Computed values

| Crystal | Symmetry | Case | Theory | Remark | Result |
|---|---|---|---|---|---|
| Br atom loss from gaseous LaCl2Br to form LaCl2 | - | - | B2GP-PLYP-D3(BJ)//ωB97X-D3(BJ) | not checked against measurements | bond dissociation energy at 0 K 4.66 eV |
| GaN (gallium(III) nitride) | - | point defect Na_Ga, spin magnetic moments of 1 and 0 μB in charge states -1 and -2, respectively | r2SCAN meta-GGA | such values missed their lab check | emission width at 0 K (electron capture at charge -1) 0.38 eV; emission width at 0 K (hole capture at charge -2) 0.28 eV |
| Cl⁺ fragment ion production via e⁻ + GaH2Cl → GaH2 + Cl⁺ + 2e⁻ in the gas phase | - | - | r2SCAN-D4//ωB97X-D3(BJ) | not checked against measurements | thermochemical threshold energy at 0 K 17.56 eV |
| Br substituting for S in free-standing monolayer 2H-WS2 | - | - | r2SCAN+rVV10 + spin-orbit coupling | such values missed their lab check | transition level above valence band (+1/0) 1.03 eV; transition level below conduction band (+1/0) 0.68 eV; transition level relative to the vacuum level (+1/0) -4.69 eV; transition level above valence band (0/-1) 1.89 eV; transition level below conduction band (0/-1) -0.18 eV; transition level relative to the vacuum level (0/-1) -3.83 eV |
| monoclinic HfO2 | P21/c | interstitial H next to interstitial O, in its lowest form at each charge | DD-r2SCAN | the pair may not be bound; the supercell may bias an open shell's anisotropy; not checked against measurements | slope of the formation energy with tensile biaxial strain in the (001) plane (charge +2, Fermi level at the valence band top) -81 meV/%; slope of the formation energy with tensile strain under uniaxial stress along [100] (charge +2, Fermi level at the valence band top) 1 meV/% |
| gaseous CoCl2(NH2Me) | - | - | r2SCAN-D4//PBE0-D3(BJ) | - | energy of the broken-symmetry doublet relative to the quartet 48.0 kJ/mol |
| metal-insulator-metal stack (amorphous HfO2, TaN(001) electrodes, O excess of 4.8 atoms/nm²) | - | mean line of the regular O atoms 3 to 5.5 Å from the metal in the amorphous HfO2 in a stack | PBEsol on r2SCAN geometries | one small model of the interface; the stack has a lower, rebuilt form | standard deviation over atoms of the initial-state O 1s shift 0.27 eV |
| single N-for-O substitution in an amorphous oxide with cation composition In:Ga:Zn = 3:2:1 | - | oxygen site, original nearest neighbors: Ga 1.84 Å, In 2.08 Å, In 2.11 Å | HISS | a learned potential made the glass; not checked against measurements, and a related check on crystals missed; one site in one model | reaction energy of filling the O vacancy (negative if favourable) (from ½N2, charge 0 when empty and -1 when filled, Fermi level at the conduction band minimum) 0.29 eV; reaction energy of filling the O vacancy (negative if favourable) (from ½N2, charge +2 when empty and -1 when filled, Fermi level at the conduction band minimum) 0.38 eV |
| H-free a-SiO_xC_y with 9 at.% C (cell composition Si42C10O64) | - | one CO molecule | transition-state theory on r2SCAN on r2SCAN+rVV10 geometries | not checked against measurements; the glass is a bond-switching model; for the intact gas, which may also react with the glass; uncertain by an order of magnitude or more; a real film may be far more permeable | log10 of the permeability in mol/(m s Pa) (dilute gas, 25 °C, median over 5 cells) -28.6; log10 of the permeability in mol/(m s Pa) (dilute gas, 200 °C, median over 5 cells) -23.7; log10 of the permeability in mol/(m s Pa) (dilute gas, 400 °C, median over 5 cells) -21.2; log10 of the permeability in mol/(m s Pa) (dilute gas, 900 °C, median over 5 cells) -18.5 |
| SrTiO3 (strontium titanium oxide) | Pm-3m | cubic perovskite, (110)[1-10] shear, remaining stress components relaxed | HSE06 on r2SCAN geometries | the same calculation in r2SCAN missed its lab check; in r2SCAN the structure is unstable, or nearly so, even before it's strained; earlier instabilities weren't tested | ideal shear strength (estimated at r2SCAN's peak strain) 22.8 GPa |
| gas-phase dissociative ionization e⁻ + InH2(NHMe) → InH(NHMe)⁺ + H + 2 e⁻ | - | - | PBE0-D3(BJ)//ωB97X-D3(BJ) | not checked against measurements | thermochemical threshold energy at 0 K 9.47 eV |
| GaAs (gallium(III) arsenide) | - | point defect H_i, lowest-energy configuration for each charge state | r2SCAN meta-GGA | - | transition level above valence band (+1/-1) 0.70 eV; pressure coefficient of the transition level's height above the valence band (+1/-1) -31 meV/GPa; pressure coefficient of the transition level's depth below the conduction band (+1/-1) 142 meV/GPa |
| V–Bi pair (neutral atoms, isolated) | - | lowest-energy state found, classical scattering from the repulsive branch, as a function of c.m. collision energy | scalar-relativistic PBE0 | not checked against measurements | momentum-transfer cross section (at 100 eV) 5.02 Å²; momentum-transfer cross section (at 300 eV) 3.09 Å²; momentum-transfer cross section (at 1000 eV) 1.66 Å²; momentum-transfer cross section (at 3000 eV) 0.890 Å² |
| amorphous In-Ga-Zn oxide (In:Ga:Zn = 5:1:3) | - | O atom (bonded to 2 In and 2 Zn; 3.14 Å from the defect) at an O vacancy (charge 0; the missing O was bonded to 1 Ga and 2 Zn; nearest metals Ga at 1.6 Å, Zn at 1.7 Å, Zn at 1.7 Å, Zn at 3.0 Å and Zn at 3.2 Å) | r2SCAN meta-GGA | such values missed their lab check; a learned potential made the glass | quadrupole coupling C_Q of ¹⁷O -2.59 MHz; field-gradient asymmetry η 0.75 |
| bare W(110) | - | reaction MoOCl4 → MoOCl3* + Cl* at a full inhibitor layer of acetylacetone (enol) (bound by Hacac → C5H7O2* + ½ H2; 2.7 per nm²), less one molecule per cell,, 1.48 nm² cell | rev-vdW-DF2//r2SCAN+rVV10 | not checked against measurements | transition-state energy (relative to the separated reactants) -4.39 eV; activation barrier (from the adsorbed state) 1.03 eV |
| amorphous In-Ga-Zn-O (In:Ga:Zn = 1:3:2) | - | Ga atom (with a share of the trapped electrons; neighbours O at 1.82, 1.86 and 1.90 Å; nearest metal In at 2.60 Å; 3.54 Å from the defect) at an O vacancy holding one H (charge -1; as H on metal; the missing O was bonded to 1 In, 1 Ga and 1 Zn; nearest metals Zn at 1.8 Å, In at 2.3 Å, Ga at 2.8 Å, Zn at 3.2 Å and Ga at 3.5 Å) | HSE06 ΔSCF on r2SCAN geometries | not checked against measurements; a learned potential made the glass; metals trap two of the electrons, and in HSE06 such forms are almost never as stable as charge +1; includes a lasting rearrangement of the glass; without the cell's charged background, about 0.2 eV higher per unit of positive charge | core-level Ga 2p binding-energy shift (relative to its element's mean in the defect-free film) -0.43 eV |
| isolated slab of 9 cation layers cleaved from bulk α-Al2O3 (corundum, R-3c) along the (10-10) plane | - | bare slab, Miller indices for a 4.8 × 4.8 × 13.0 Å cell | r2SCAN+rVV10 | not checked against measurements | spacing between cation layers 1 and 2 (counted from the surface, mean of both faces) 1.377 Å; spacing between cation layers 2 and 3 (counted from the surface, mean of both faces) 1.466 Å; spacing between cation layers 3 and 4 (counted from the surface, mean of both faces) 1.333 Å; spacing between cation layers 4 and 5 (counted from the surface, mean of both faces) 1.390 Å |
| one additional Cl atom incorporated in an amorphous Ti42Si8N50 matrix | - | in one cell, at the most stable site, with nearby atoms Ti 2.45, Ti 2.47, Ti 2.49, N 2.73, N 2.75, N 2.77, Ti 3.01 Å away, without zero-point energy | PBEsol on rescaled r2SCAN geometries | not checked against measurements; a most stable site has a host atom moved to another place, and a lower one may have been missed; a learned potential made the glass | solution energy at the most stable site (per atom, from Cl2 gas) -1.29 eV |
| NH2/NH-terminated amorphous Si3N4 (4.3 NH2/nm², 4.3 NH/nm²) | - | trichloro(cyclopentadienyl)hafnium adsorbed, 1.16 nm² supercell, gas pressure 10 Pa | transition-state theory on ωB97M-V//r2SCAN+rVV10 | not checked against measurements; one patch of a glass that a learned potential made; the slab has a lower form | log10 of the equilibrium fractional coverage by the intact molecule, ignoring reactions (250 °C) -1.1 |
| gas-phase reaction Sc(OMe)3 + NH3 → Sc(NH2)(OMe)2 + MeOH | - | - | PBE0-D3(BJ) | - | magnitude of the transition state's imaginary frequency 470 cm-1; N-H distance in the transition state (breaking bond) 1.473 Å; Sc-O distance in the transition state (breaking bond) 2.146 Å; O-H distance in the transition state (forming bond) 1.104 Å; Sc-N distance in the transition state (forming bond) 2.139 Å |
| reaction Al(dmap)(CH3)* → Al(dmap)* + CH3* on Al/Ni-terminated NiAl(110) | - | dmap: 1-dimethylamino-2-propoxide | RPBE//rev-vdW-DF2 | - | activation barrier from the adsorbed reactant 0.93 eV |
| aqueous cleavage of the Si-N bond of Si(NH2)2F-NHSiH3 (a cluster model of silicon nitride) by NH2OH (by its O) | - | microsolvated by 3 extra waters, 1 mol/L etchant, associative route | ωB97M-V/SMD//B3LYP-D4 | this method missed its lab check | Gibbs energy of the reactant complex relative to the separated reactants (25 °C) 23.1 kJ/mol; Gibbs energy of the first transition state relative to the separated reactants (Si-O forms, 25 °C) 41.8 kJ/mol; Gibbs energy of the first intermediate relative to the separated reactants (adduct, 25 °C) 32.0 kJ/mol; Gibbs energy of the second transition state relative to the separated reactants (H transfer, 25 °C) 35.3 kJ/mol; Gibbs energy of the second intermediate relative to the separated reactants (adduct, 25 °C) 33.7 kJ/mol; Gibbs energy of the third intermediate relative to the separated reactants (adduct, 25 °C) -22.1 kJ/mol |
| bare Cu2O(111) | - | reaction SiMe3(NMe2) → SiMe3* + NMe2* (dissociative adsorption), 1.24 nm² cell | RPBE//r2SCAN+rVV10 | r2SCAN+rVV10 missed its lab check on barriers; the reference surface relaxed to a lower form | activation barrier (from the adsorbed state) 1.36 eV; transition-state energy (relative to the separated reactants) 1.35 eV; reverse barrier 0.80 eV |
| V5SiB2 | I4/mcm | geometry optimized at the r²SCAN level | DFT (PBEsol) | - | mean Fermi velocity 2.93 ×10⁵ m/s |